Within HSE06 hybrid DFT, RbCuTe3 (space group P21/c) is found to have a calculated direct band gap of 1.08 eV and a calculated band gap including spin-orbit coupling of 0.93 eV.
A (1 1 0) slab of AuSb (space group Fm-3m) was studied in r2SCAN+rVV10, where its electron work function equals 4.69 eV.
Within r2SCAN+rVV10, PbZrO3 (space group R-3) is found to have a modulus of elasticity in shear of 28 GPa and a Young's modulus E of 72 GPa.
Within DFT-LDA, Pt13B2 (space group P-1) is found to have a heat of formation of -0.04 eV atom⁻¹.
Within the study of a defect (r2SCAN, against HSE06's band edges), As on Mo's site in beta′-MoO3 (space group P21/c) is found to have a defect formation energy at mid-gap under the most favorable growth conditions of 2.28 eV.
Sb2AsSe (space group Cm) was studied in r2SCAN+rVV10, where its atomic volume equals 26.1 Å³ per atom.
ordered Mg0.25Zn0.75Se (space group I-42m) was studied in an optimally tuned hybrid (PBE-based), where its tuned short-range Fock exchange fraction α equals 36.4 % and its spread of the WF selected for tuning equals 2.72 Å².
Within HSE06 hybrid DFT, Sr3CaN2I2 (space group Cm) is found to have an atomic volume of 25.9 Å³ per atom.